Calculated properties

formula; symmetry; method; result
Sn2Ru; I4/mcm; r2SCAN meta-GGA; "mean Ru Bader volume 18.4 Å^3; mean Sn Bader volume 20.1 Å^3"
TiMg7H16; Fm-3m; r2SCAN meta-GGA; "mean Mg Bader volume 5.4 Å^3; mean Ti Bader volume 11.1 Å^3; mean H Bader volume 9.7 Å^3"